{"compound": "Hf2TiN2", "space_group": "C2/m", "method": "DFT-r2SCAN", "magnetic moment [μB per atom]": 0.00}
{"compound": "Fe2Co13", "space_group": "C2/m", "method": "DFT-r2SCAN", "density [g/cm³]": 8.77, "energy above competing phases [meV/atom]": 8, "cohesive energy [eV/atom]": 4.77, "states at Fermi level [per eV per atom]": 0.82}